1. amorphous Ga-Zn oxide (Ga:Zn = 5:1), Ga atom (bonded to 5 O at 1.88 to 1.99 Å), defect-free, quenched sample 1: r2SCAN with semicore states (remark: such values missed their lab check; a learned potential made the glass) ⁷¹Ga NMR quadrupolar coupling parameter C_Q 13.7 MHz